{"formula": "InGaZnO4:Ge (R3m) at a doping concentration of 4.9×10²⁰ cm⁻³ (4% of Ga replaced)", "case": "non-SOC calculation, crystal with distinct Ga and Zn layers, ordered array of charge-neutral dopants, undoped lattice constants from r2SCAN", "xc": "r2SCAN meta-GGA", "remark": "the same calculation in HSE06 missed its lab check", "ΔEBM (pristine host, rigid-band model, equal electron density) [eV]": 0.794, "electron effective mass from the plasma frequency (undoped host, rigid bands, same n) [mₑ]": 0.354, "unscreened ħω_p (undoped host, rigid bands, same electron concentration) [eV]": 1.38}
{"formula": "heavily doped InSb (F-43m) with 3.12% substitution of In by Si ([Si] = 4.5×10²⁰ cm⁻³)", "case": "non-SOC calculation, ordered array of charge-neutral dopants, undoped r2SCAN+rVV10 cell parameters", "xc": "LAK on r²SCAN geometries", "remark": "the same calculation in HSE06 missed its lab check; the sampled k-points may miss some valleys", "optical gap widening in a charged cell of the undoped host with as many extra electrons and a uniform positive background [eV]": 0.930, "Drude effective mass of the pure host with as many conduction electrons on a homogeneous positive background [mₑ]": 0.185, "unscreened plasma frequency of the undoped host with the same number of electrons in a jellium background [eV]": 1.83}